Simulation summary

r²SCAN+rVV10 gives the band of the free N-H stretch of weakly hydrogen-bonded NH2 bonded to Si (one mode per cell) at the reacting site before the step N-HfCl2(NH2)* + NH3 → N-HfCl(NH2)2* + HCl (earlier: HfCl4 binds at N-H and loses Cl as HCl, then NH3 replaces the grafted group's Cl with NH2, releasing HCl) on β-Si₃N₄(0001) covered with NH₂ (6.0 nm⁻²) and NH (6.0 nm⁻²) (A_cell = 1.5 nm²) (remark: such values missed their lab check in r2SCAN+rVV10) a harmonic frequency ω of 3548 1/cm and a vibrational wavenumber in the harmonic approximation with hydrogen exchanged for deuterium of 2604 1/cm.

r²SCAN+rVV10 gives the band of the Hf-O stretch of OH bonded to Hf (mixed with the bend of OH bonded to Hf; 2 modes per cell) at the reacting site before the step O-H* + MoO2Cl2 → O-MoO2Cl* + HCl on amorphous HfO2 with 6.7 OH per nm² (1.2 nm² cell) (remark: such values missed their lab check in r2SCAN+rVV10; one small patch, and a learned potential made the glass) a harmonic freq. (intensity-weighted avg.) of 568 1/cm.

rev-vdW-DF2 predicts that the band of the O-H stretch of hydrogen-bonded OH bonded to Hf and Si (one mode per cell) at the reacting site before the step O-HfCl3* + HCOOH → O-HfCl2(O2CH)* + HCl (earlier: HfCl4 binds at O-H and loses Cl as HCl) on α-cristobalite SiO₂(101) surface with 4.9 single silanol groups per nm² (A_cell = 1.6 nm²) (remark: such values missed their lab check in r2SCAN+rVV10) has a harmonic frequency ω of 3392 1/cm.

rev-vdW-DF2 predicts that the band of the antisymmetric deformation of SnH3 bonded to Si (2 modes per cell) at the reacting site after the step SnH4(g) → SnH3* + H* (at two bonded surface atoms (bare Si and bare Si)) on otherwise hydrogen-covered silicon (110) face (A_cell = 1.3 nm²) (remark: the product may have lower forms) has a harmonic freq. (intensity-weighted avg.) of 688 1/cm.